{"compound": "orthorhombic HgCd2Te3 (010) surface", "space_group": "Imm2", "system": "13.8 Å thick film", "method": "DFT (LDA)", "electron affinity (EA) [eV]": 4.4}
{"compound": "cubic FeSeS (001) surface", "space_group": "P2_13", "system": "8.3 Å thick film", "method": "r2SCAN+rVV10", "electron affinity (EA) [eV]": 4.3}
{"compound": "rhombohedral TiTl2LiCl6", "space_group": "R-3", "system": "In-for-Tl substitution, 1 of 8 replaced", "method": "OFR2", "DOS near E_F (about ±0.4 eV) [states/eV per atom]": 0.403, "degree of spin polarisation around E_F [%]": 99.95, "total magnetization of the cell [Bohr magnetons]": 4, "largest single-site spin moment (m_max) [Bohr magnetons]": 0.887}
{"compound": "orthorhombic Cu2SiSSe2 (100) surface", "space_group": "Cmc2_1", "system": "17.0 Å thick film", "method": "DFT-r2SCAN", "ionization potential [eV]": 5.1}
{"compound": "orthorhombic FeTlBr3", "space_group": "Pnma", "method": "DFT-PBEsol", "ΔH_f [eV/atom]": -0.7}
{"compound": "pyrite-type PbO2", "method": "DFT-HSE06", "remark": "doubtful: it includes the strain energy of another functional's geometry", "ΔH_f [eV/atom]": -0.7, "measured": "PbO2 (tetragonal, P42/mnm): formation enthalpy = -277 kJ/mol, or -0.957 eV/atom"}
{"compound": "Ti3Ir2In3", "space_group": "P-62m", "system": "(10-10) surface, 6.3 Å film", "method": "DFT-HSE06", "remark": "doubtful: it includes the strain energy of another functional's geometry", "surface energy σ [J m⁻²]": 2.0}
{"compound": "Ru5Pt2", "space_group": "Immm", "system": "(010) surface, 9.5 Å film", "method": "DFT-HSE06", "E_vac − E_F [eV]": 5.1}